Computed values

Calculations on monoclinic PtRhO2N [P21/c, No. 14] with r2SCAN yield a K0 of 270 GPa.
With r2SCAN, we obtain for cubic Ba2ScSbO6 [Fm-3m, No. 225] a K0 of 154 GPa.
Calculations on chalcopyrite-type NaPN2 with r2SCAN yield a K0 of 143 GPa.
With r2SCAN, we obtain for tetragonal LiAl2PN4 [I-42m, No. 121] a K0 of 188 GPa.
Calculations on monoclinic KSiHS [P21/m, No. 11] with r2SCAN+rVV10 yield a K0 of 26 GPa.
With r2SCAN, we obtain for PaPO [P4/nmm] a K0 of 165 GPa.
With r2SCAN, we obtain for rhombohedral ordered Zr0.5Ti0.5N [R-3m, No. 166] a K0 of 270 GPa.
With r2SCAN, we obtain for cubic PaIr3Be intermetallic [Pm-3m, No. 221] a K0 of 235 GPa.
Calculations on LiGaSi2N4 [Pm] with r2SCAN yield a K0 of 187 GPa.
With r2SCAN, we obtain for cubic indium monobromide [Fm-3m, No. 225] a K0 of 19 GPa.
With r2SCAN+rVV10, we obtain for half-Heusler YAuSn a K0 of 93 GPa.
Calculations on tetragonal rhodium tantalum oxide RhTaO4 [I41md, No. 109] with r2SCAN yield a K0 of 249 GPa.
Calculations on L21 Cu2ZrAl with r2SCAN yield a K0 of 141 GPa.
Calculations on monoclinic barium palladium antimonide Ba2Pd6Sb [C2/m, No. 12] with r2SCAN yield a K0 of 87 GPa.
With r2SCAN, we obtain for monoclinic PdPtCu intermetallic [P2/m, No. 10] a K0 of 207 GPa.
With r2SCAN, we obtain for Hf3Cu3Sn3Sb [R3c] a K0 of 116 GPa.